First-principles data

Compound & Symmetry & Case & Method & Result \\
\hline
WV & No. 221 & - & PBEsol+DMFT & largest persistent d-electron local moment in the paramagnet 0.095 Bohr magnetons; largest unscreened (instantaneous) d-shell local moment 1.779 Bohr magnetons; mass enhancement m*/m 1.116 \\
inverse Heusler Fe$_{2}$CoSi & No. 216 & - & PBEsol+DMFT & largest persistent d-electron local moment in the paramagnet 2.431 Bohr magnetons; largest unscreened (instantaneous) d-shell local moment 2.669 Bohr magnetons \\
NbTiMo4 & Cmmm & - & PBEsol+DMFT & largest persistent d-electron local moment in the paramagnet 0.099 Bohr magnetons; largest unscreened (instantaneous) d-shell local moment 1.752 Bohr magnetons; mass enhancement m*/m 1.104 \\
K2HfRuO6 & Fm-3m & fixed K2NbRuO6 cell & PBEsol+DMFT & largest persistent d-electron local moment in the paramagnet 1.059 Bohr magnetons; largest unscreened (instantaneous) d-shell local moment 1.950 Bohr magnetons; mass enhancement m*/m 1.895 \\
LiHfRhPb & No. 216 & - & PBEsol+DMFT & largest persistent d-electron local moment in the paramagnet 0.000 Bohr magnetons; largest unscreened (instantaneous) d-shell local moment 1.183 Bohr magnetons \\
VInF$_{3}$ & No. 221 & -3% isotropic strain within the (111) plane & PBEsol+DMFT & largest persistent d-electron local moment in the paramagnet 2.949 Bohr magnetons; largest unscreened (instantaneous) d-shell local moment 2.989 Bohr magnetons \\
NbZr$_{2}$ & No. 191 & - & PBEsol+DMFT & largest persistent d-electron local moment in the paramagnet 0.259 Bohr magnetons; largest unscreened (instantaneous) d-shell local moment 1.789 Bohr magnetons; mass enhancement m*/m 1.108 \\
Au$_{2}$AgNiIn$_{2}$ & No. 5 & +1% isotropic strain within the (010) plane & PBEsol+DMFT & largest persistent d-electron local moment in the paramagnet 0.142 Bohr magnetons; largest unscreened (instantaneous) d-shell local moment 0.988 Bohr magnetons; mass enhancement m*/m 1.342 \\
RhCu & No. 221 & - & PBEsol+DMFT & largest persistent d-electron local moment in the paramagnet 0.326 Bohr magnetons; largest unscreened (instantaneous) d-shell local moment 1.262 Bohr magnetons; mass enhancement m*/m 1.379 \\
V$_{2}$Co$_{3}$ & No. 139 & under an applied pressure of 4 GPa & PBEsol+DMFT & largest persistent d-electron local moment in the paramagnet 0.459 Bohr magnetons; largest unscreened (instantaneous) d-shell local moment 1.880 Bohr magnetons; mass enhancement m*/m 1.635 \\
Fe$_{2}$B (iron hemiboride) & No. 12 & - & PBEsol+DMFT & largest persistent d-electron local moment in the paramagnet 1.234 Bohr magnetons; largest unscreened (instantaneous) d-shell local moment 2.080 Bohr magnetons; mass enhancement m*/m 3.131 \\
Co$_{3}$Si & No. 221 & -0.75% isotropic strain within the (111) plane & PBEsol+DMFT & largest persistent d-electron local moment in the paramagnet 0.450 Bohr magnetons; largest unscreened (instantaneous) d-shell local moment 1.488 Bohr magnetons; mass enhancement m*/m 1.789 \\